First-principles data

| crystal | symmetry | method | result |
|---|---|---|---|
| Li2PdF5 (lithium palladium fluoride) | No. 87 | DFT (r2SCAN) | largest local moment 0.43 μ_B; net magnetization 0.00 T; min(E_non-FM) − EFM -61 meV per magnetic atom |
| LiCu2NiS4 (lithium copper nickel sulfide) | No. 121 | DFT (r2SCAN) | magnetic moment per atom 0.15 μ_B/atom |
| PbFeO(BO3) | No. 62 | DFT (r2SCAN) | mass per unit volume 6.34 g/cm³; energy above the lowest-energy combination of other phases 10 meV atom⁻¹; cohesive energy (E_coh) 5.49 eV per atom |
| lanthanum iodide | No. 176 | DFT (PBEsol) | magnetic moment per atom 0.00 μ_B/atom |
| pyrite-type platinum dibismuthide | - | DFT (r2SCAN) | magnetic moment per atom 0.00 μ_B/atom |
| Fe2SiSe4 | Pnma | r2SCAN+rVV10 | formation energy -0.38 eV per atom |
| NpCuPO | No. 129 | DFT (r2SCAN) | formation energy -1.90 eV per atom |
| intermetallic Th2Zn17 | No. 166 | PET-MAD corrected by r2SCAN | melting enthalpy normalized to the cold crystal's volume 1.84 kJ/cm³ |
| CsOsTeO6 | No. 91 | HSE06+D3 | calculated minimum direct band gap 1.97 eV; mass per unit volume 7.03 g/cm³ |
| LaPdP (lanthanum palladium phosphide) | No. 187 | DFT (r2SCAN) | formation energy -1.43 eV per atom |
| KBaRh4As4 | Cmmm | DFT (r2SCAN) | bulk modulus B 69 GPa |
| Ni8As | I4/mmm | DFT (PBE) | largest local moment 0.41 μ_B; net magnetization 0.31 T; magnitude of the spin polarization at the Fermi level 54 %; min(E_non-FM) − EFM 10 meV per magnetic atom |
| intermetallic Mn2NiBe | No. 99 | r2SCAN+rVV10 | mass per unit volume 6.55 g/cm³; cohesive energy (E_coh) 4.08 eV per atom; density of states at the Fermi energy 0.559 per eV per atom |
| Sr3NCl3 | No. 221 | r2SCAN+rVV10 | magnetic moment per atom 0.00 μ_B/atom |
| YHfTaO6 (yttrium hafnium tantalum oxide) | No. 15 | DFT (r2SCAN) | formation energy -3.54 eV per atom |
| VCrC2 | R-3m | DFT (r2SCAN) | formation energy -0.21 eV per atom |
| GdTiMoN4 (gadolinium titanium molybdenum nitride) | No. 36 | DFT (r2SCAN) | magnetic moment per atom 1.00 μ_B/atom |
| Ba2MnTeO6 | No. 225 | r2SCAN+U | calculated band gap Eg 1.56 eV |
| LiSi2BO6 | No. 5 | r2SCAN+rVV10 | magnetic moment per atom 0.00 μ_B/atom |
| CrV3AsSe3 | P3m1 | DFT (r2SCAN) | magnetic moment per atom 0.00 μ_B/atom |
| HgC2H6 | No. 58 | r2SCAN+D3 | formation energy -0.04 eV per atom |
| sodium cuprate(III) | No. 63 | hybrid DFT (HSE06) | calculated band gap Eg 2.48 eV |
| GeTeSe | No. 9 | r2SCAN+rVV10 | calculated band gap Eg 1.03 eV |
| Be2B2O5 | P21 | evGW0 from r2SCAN | minimum vertical QP gap in eigenvalue-only self-consistent GW with fixed W (evGW0) 12.34 eV |
| NaCd2GaTe4 | I-4m2 | HSEsol | formation energy -0.46 eV per atom |
| W2Cl6F | No. 131 | r2SCAN+U | mass per unit volume 4.21 g/cm³ |
| NbGeSb | P4/nmm | r2SCAN+rVV10 | mass per unit volume 8.39 g/cm³; energy above the lowest-energy combination of other phases -50 meV atom⁻¹; cohesive energy (E_coh) 4.95 eV per atom; density of states at the Fermi energy 0.22 per eV per atom |
| Ba3W2O6N2 | R-3m | DFT (r2SCAN) | V/N 17.2 Å³/atom |
| Li5BO4 | No. 11 | r2SCAN+rVV10 | magnetic moment per atom 0.00 μ_B/atom |
| IrAl2 | I4/mmm | DFT (r2SCAN) | mass per unit volume 9.63 g/cm³; cohesive energy (E_coh) 5.53 eV per atom; density of states at the Fermi energy 0.293 per eV per atom |
| LiPbF3 (lithium lead fluoride) | No. 63 | r2SCAN+rVV10 | V/N 12.6 Å³/atom |
| Ba2AuInO4 | P4/mmm | DFT (r2SCAN) | mass per unit volume 7.32 g/cm³; cohesive energy (E_coh) 4.76 eV per atom |